Computed values

In the lab, Cu2O (Pn-3m) shows a band gap of 2.17 eV (yellow series). Within r²SCANh, cubic Cu2O (copper oxide) (#224) is found to have a calculated bandgap of 1.68 eV.